1. monoclinic CuSiS2Se (C2/m), +1.2% biaxial strain parallel to (001): EV93 density of states N(E) averaged over approximately EF ± 0.2 eV 0.651 states/eV per atom
2. tetragonal Pt2NbLi (P4/mmm), +1% biaxial strain parallel to (001): r²SCAN density of states N(E) averaged over approximately EF ± 0.2 eV 0.578 states/eV per atom, average Fermi velocity 5.691 10⁵ m/s, E(ε) − E(0) 2.252 meV atom⁻¹, half-trace of the in-plane stress tensor (compression negative) 2.133 GPa
3. tetragonal Fe4UC4 (I4/m): HSE06 density of states N(E) averaged over approximately EF ± 0.2 eV 0.284 states/eV per atom, spin polarization near the Fermi level -21.26 %, maximum local spin moment 2.748 μB
4. tetragonal Rh3MnHf4 (P4/mmm): r2SCAN-L density of states N(E) averaged over approximately EF ± 0.2 eV 0.618 states/eV per atom
5. rhombohedral Pt3Mg2Si (R-3m): r²SCAN density of states N(E) averaged over approximately EF ± 0.2 eV 0.231 states/eV per atom
6. hexagonal Cu2Ge (P-62m): TM density of states N(E) averaged over approximately EF ± 0.2 eV 0.298 states/eV per atom
7. tetragonal Al2Rh3Fe (P4/mmm), -1.6% biaxial strain parallel to (001): LDA density of states N(E) averaged over approximately EF ± 0.2 eV 0.493 states/eV per atom, spin polarization near the Fermi level -56.11 %, maximum local spin moment 2.926 μB, MAE per atom (> 0 for easy axis) 0.014 meV atom⁻¹, magnetocrystalline anisotropy energy density (positive for an easy axis) 0.181 MJ/m³, orbital magnetic moment of the most magnetic element 0.070 μB
8. trigonal PtFe2Mn3 (P3m1): PBEsol (remark: not the ground state; doubtful) density of states N(E) averaged over approximately EF ± 0.2 eV 1.207 states/eV per atom, spin polarization near the Fermi level 1.27 %, G_VRH 140.7 GPa, VRH Young's modulus 347.2 GPa, C11 475.3 GPa, C12 132.7 GPa
9. Cu3AsS3Se (Cm), -1.5% biaxial strain in the (010) plane: r²SCAN density of states N(E) averaged over approximately EF ± 0.2 eV 0.099 states/eV per atom, E(ε) − E(0) 4.052 meV atom⁻¹, half-trace of the in-plane stress tensor (compression negative) -2.165 GPa
10. trigonal Hf3Ti3C4 (P3m1), fixed Ti3V3C4 cell: HSE06 density of states N(E) averaged over approximately EF ± 0.2 eV 0.201 states/eV per atom
11. tetragonal Al5NiPtRu3 (P4mm): LDA density of states N(E) averaged over approximately EF ± 0.2 eV 0.437 states/eV per atom
12. tetragonal LiCu2Au (I-4m2), fixed AuCu2Mg cell: WC density of states N(E) averaged over approximately EF ± 0.2 eV 0.282 states/eV per atom, average Fermi velocity 9.611 10⁵ m/s
13. Al5PtNi2 (I4/mmm): optPBE-vdW density of states N(E) averaged over approximately EF ± 0.2 eV 0.275 states/eV per atom
14. Sc2PSe (Pmmn), +0.75% biaxial strain in the (001) plane: PBEsol density of states N(E) averaged over approximately EF ± 0.2 eV 0.335 states/eV per atom, E(ε) − E(0) 1.349 meV atom⁻¹, half-trace of the in-plane stress tensor (compression negative) 1.461 GPa
15. tetragonal Cu2AuAsSe4 (P-42m): HSE06 density of states N(E) averaged over approximately EF ± 0.2 eV 0.465 states/eV per atom
16. tetragonal AlAuTi2 (I4/mmm), fixed Hf2AuAl cell: SCAN+rVV10 density of states N(E) averaged over approximately EF ± 0.2 eV 0.609 states/eV per atom, average Fermi velocity 4.459 10⁵ m/s, spin polarization near the Fermi level 26.22 %, maximum local spin moment 0.749 μB